DFT results

Calculations on the neutral Mo vacancy (VMo) in hexagonal tantalum tungsten molybdenum selenide (TaWMo2Se8) in No. 187 (36-atom cell) with PBE+D3(BJ) yield a mean outward shift of the defect site's first shell of neighbours of -0.005 Å and a largest shift of a host atom of 0.042 Å.

With r²SCAN, we obtain for the neutral O vacancy (VO) in rock-salt europium monoxide (32-atom cell) (remark: doubtful) a density of states within about 0.4 eV of the Fermi level of 0.661 states/eV per atom and a spin polarisation near the Fermi level of 74.83 %.

Calculations on monoclinic BrI11Mg4Pb2 in No. 6 with PBE+D3(BJ) yield a volume of 35.5 Å³ per atom.

Calculations on the neutral Hf vacancy (VHf) (10-fold site) in rhombohedral Hf-Co-Au-Sn compound Hf2CoAuSn2 in No. 160 (24-atom cell) with GGA-PBEsol yield a mean outward shift of the defect site's first shell of neighbours of -0.036 Å and a largest shift of a host atom of 0.114 Å.

With PBE+D3, we obtain for the (100) surface of Mg2SnSiN4 in I-4 (4.7 Å film) an ionization potential of 4.44 eV.

With HSE06@PBE, we obtain for In5AlP4As2 in P3m1 a theoretical widest gap near the Fermi level of 1.114 eV and a theoretical gap between filled and empty levels of 1.114 eV.

Calculations on a (110)-oriented orthorhombic Ru-Co-Ni compound RuCo3Ni2 surface in No. 47 (8.1 Å film) with GGA-PBEsol yield a density of states within about 0.2 eV of the Fermi level of 1.471 states/eV per atom, a spin polarisation near the Fermi level of -25.25 % and a largest spin moment on one atom of 1.733 μB.

With r²SCAN, we obtain for a (0001)-oriented slab of Hf-Sn compound HfSn2 (about 13 Å thick) a density of states within about 0.2 eV of the Fermi level of 0.499 states/eV per atom.